Calculated properties

At the DFT (r2SCAN) level, barium zirconium borate (BaZr(BO<sub>3</sub>)<sub>2</sub>) [R-3c, rhombohedral] shows an elastic modulus c<sub>11</sub> of 231 GPa, an elastic modulus c<sub>12</sub> of 77.7 GPa, an elastic modulus c<sub>13</sub> of 69.1 GPa, an elastic modulus c<sub>33</sub> of 89.9 GPa, an elastic modulus c<sub>44</sub> of 17.1 GPa and an elastic modulus c<sub>14</sub> of -6.9 GPa. At the DFT (r2SCAN) level, CrMnRh<sub>6</sub> [P4/mmm, tetragonal] shows an elastic modulus c<sub>11</sub> of 418 GPa, an elastic modulus c<sub>12</sub> of 91.7 GPa, an elastic modulus c<sub>13</sub> of 172 GPa, an elastic modulus c<sub>33</sub> of 344 GPa, an elastic modulus c<sub>44</sub> of 172 GPa and an elastic modulus c<sub>66</sub> of 86.0 GPa. According to DFT (r2SCAN), S<sub>6</sub>ScTi<sub>3</sub> [P-1, triclinic] has a minimum Ti–S interatomic distance of 2.41 Å and a minimum Sc–S interatomic distance of 2.57 Å. According to r²SCAN + SOC, Nb2Fe3Ir [P63/mmc] has a magneto-crystalline anisotropy energy density K<sub>MCA</sub> of -6.15 MJ/m³ and a MCA energy of -1.1 meV per magnetic atom. According to DFT (r2SCAN), Bi<sub>2</sub>BrErO<sub>4</sub> [P4/mmm, tetragonal] has a basal-plane hole effective mass of 1.1 mₑ and a hole effective mass along [001] of 0.85 mₑ. According to r²SCAN+rVV10, triclinic NiTb₆Br₁₀ [P-1, triclinic] has an elastic modulus c<sub>11</sub> of 53.2 GPa, an elastic modulus c<sub>12</sub> of 11.2 GPa, an elastic modulus c<sub>13</sub> of 9.5 GPa, an elastic modulus c<sub>22</sub> of 55.8 GPa, an elastic modulus c<sub>23</sub> of 12.2 GPa and an elastic modulus c<sub>33</sub> of 46.1 GPa. According to r²SCAN+rVV10, C<sub>16</sub>H<sub>16</sub>BFeP [P-1, triclinic] has an effective hole mass 7° away from the [1−10] direction of 24 mₑ. At the DFT (r2SCAN) level, MnNiRhSn [F-43m, cubic] shows an unscreened plasma frequency of 6.08 eV, a √⟨v_F²⟩ of 4.84 ×10⁵ m/s, a λ × ρ<sub>0</sub> of 8.62 ×10⁻¹⁶ Ω m² and a spin polarization of the current of 62 %. According to r²SCAN+rVV10, AsLa<sub>5</sub>Te<sub>4</sub> [I4/mmm, tetragonal] has an absorptive part ε<sub>2</sub> of the interband dielectric function averaged from 800 to 2500 nm of 7.0. According to r²SCAN+U, AgLa<sub>3</sub>Mn<sub>4</sub>O<sub>12</sub> [P2, monoclinic] has an unscreened plasma frequency of 3.01 eV, a √⟨v_F²⟩ of 5.82 ×10⁵ m/s, a λ × ρ<sub>0</sub> of 32.3 ×10⁻¹⁶ Ω m², a minimum unscreened plasma frequency of 2.95 eV, a largest principal plasma frequency of 3.05 eV and a resistivity × MFP along the best axis of 31.3 ×10⁻¹⁶ Ω m². According to DFT (r2SCAN), CoFeNiPt [Pmmm, orthorhombic] has a Re(ε) at 633 nm of -5.7 and an imaginary dielectric function ε<sub>2</sub>(633 nm) of 33. At the DFT (r2SCAN) level, Au<sub>6</sub>Pd<sub>5</sub>Zn [Immm, orthorhombic] shows a DOS at the Fermi level (SOC included) of 0.31 per eV per atom.